DFT results

DFT-HSE06 predicts that CuHg2AlS4 (I-4) has a single-crystal elastic constant C44 of 35.45 GPa, a Poisson's ratio from the Hill-averaged bulk and shear moduli of 0.322, an isotropic aggregate V_P of 4.069 km/s, a transverse wave speed c_T in a polycrystalline solid of 2.084 km/s and a Debye temperature from elastic wave velocities of 248.1 K.